Computed values

Li2TbMg4 (I4/mmm) by r2SCAN (remark: 4f moments left out) => total magnetic moment per atom 0.00 Bohr magnetons per atom
K2NaCrF6 (Fm-3m) by r2SCAN+U => total magnetic moment per atom 0.30 Bohr magnetons per atom
orthorhombic Mo2BC (Cmcm, no. 63) by PBE => total magnetic moment per atom 0.00 Bohr magnetons per atom
trigonal calcium yttrium oxide (Ca6Y2O9) (P-31m, no. 162) by r2SCAN => total magnetic moment per atom 0.00 Bohr magnetons per atom